Calculated properties

compound, case, method, remark, result
bare (111)-oriented rhodium surface, "C atom (bonded to H, C and S, and to Rh of the surface; one of 2 alike) of intact adsorbed thiophene, θ = 1.01 nm⁻²", r2SCAN+rVV10, "at best metastable, as a reacted form is lower", bond length C-H 1.08 Å; bond length C-C 1.43 Å; bond length C-S 1.80 Å; bond length C-Rh (to the surface) 2.08 Å; height above the adsorbate-free surface's top heavy atom 2.2 Å
hydroxylated monoclinic HfO2 (-111) facet with 2.3 terminal OH and 2.3 μ-OH groups per nm², "C atom (bonded to 2 H, C and S) of intact adsorbed EtSH, θ = 0.76 nm⁻²", r2SCAN+rVV10, -, bond length C-H 1.09 Å; bond length C-C 1.52 Å; bond length C-S 1.83 Å; height above the adsorbate-free surface's top heavy atom 1.6 Å
gaseous triethoxoantimony (Sb(OEt)3), "C atom (bonded to 3 H and C; one of 3 alike), free molecule", r2SCAN+rVV10, -, bond length C-H 1.09 Å; bond length C-C 1.51 Å
"silanol-terminated SiO2 (α-cristobalite, (101) face) with 4.9 single ≡Si–OH sites per nm²", "C atom (in C2H6NSi; bonded to 2 H, N and Si) of the adsorbed product of the step O-SiH(NMe2)2* → O-SiH(NMeCH2)* + HNMe2 (earlier: SiH(NMe2)3 binds at O-H and loses NMe2 as HNMe2), θ = 0.61 nm⁻²", r2SCAN+rVV10, the product may have lower forms, bond length C-H 1.09 Å; bond length C-N 1.53 Å; bond length C-Si 1.82 Å; height above the adsorbate-free surface's top heavy atom 2.4 Å
clean CoSi2(111) surface with Si–Co–Si trilayer termination, "C atom (bonded to 3 H and C; one of 2 alike) of intact adsorbed iPrOH, θ = 0.91 nm⁻²", r2SCAN+rVV10, -, bond length C-H 1.09 Å; bond length C-C 1.51 Å; height above the adsorbate-free surface's top heavy atom 3.6 Å
"hydroxylated monoclinic ZrO2(-111), with 4.5 bridging OH per nm²", "C atom (in C9H24HfN3; bonded to 2 H, N and C; one of 3 alike) of the adsorbed product of the step O-H* + Hf(NEtMe)4 → O-Hf(NEtMe)3* + HNEtMe, coverage 0.75 per nm²", r2SCAN+rVV10, the product may have lower forms, bond length C-H 1.10 Å; bond length C-N 1.47 Å; bond length C-C 1.52 Å; height above the adsorbate-free surface's top heavy atom 1.8 Å
bare Pt(111), "C atom (in C10H9Ru; bonded to H, 2 C and Ru; one of 9 alike) of the adsorbed product of the step RuCp2 → C10H9Ru* + H* (RuCp2 dissociates at a C-H bond of a ring), coverage 0.94 per nm²", r2SCAN+rVV10, the program warned about the relaxation's electronic state; the product may have lower forms, bond length C-H 1.08 Å; shortest bond length C-C 1.41 Å; longest bond length C-C 1.43 Å; bond length C-Ru 2.21 Å; height above the adsorbate-free surface's top heavy atom 4.2 Å
bare Ir(111), "C atom (bonded to H and 2 C, and to Ir of the surface; C-C 1.43 to 1.48 Å, C-surface Ir 2.28 Å) of intact adsorbed CpH, coverage 0.98 per nm²", r2SCAN+rVV10, -, bond length C-H 1.09 Å; height above the adsorbate-free surface's top heavy atom 2.1 Å